Computed values

formula & symmetry & functional & B$_0$ [GPa] \\
\hline
K2 Li2 Se1 Te1 & P4mm & LDA & 27 \\